DFT (LDA) predicts that CdZnCl4 in P2/m (remark: doubtful) has a hole mass (harmonic mean over directions) of 1.247 m_e. As measured, InTe (tetragonal, I4/mcm) has a hole mass of 0.26 m_e. PBE+D3 predicts that InTe in R3m (remark: doubtful: the gap is so narrow that the bands may be inverted) has a hole mass (harmonic mean over directions) of 0.070 m_e. DFT-PBEsol gives HfPtS4 in P2/m a hole mass (harmonic mean over directions) of 0.547 m_e. PBE+D3(BJ) predicts that WMo2S2Se4 in Cm has a hole mass (harmonic mean over directions) of 0.829 m_e. DFT (LDA) predicts that ScCu2InO4 in C2/m (remark: doubtful) has a hole mass (harmonic mean over directions) of 3.346 m_e. optB88-vdW gives MoSeTe in Pm a hole mass (harmonic mean over directions) of 1.278 m_e. DFT-PBEsol predicts that Rb3KHg2O4 in Amm2 (remark: doubtful) has a hole mass (harmonic mean over directions) of 2.189 m_e. rSCAN predicts that LiGaS2 in P-3m1 has a hole mass (harmonic mean over directions) of 0.537 m_e.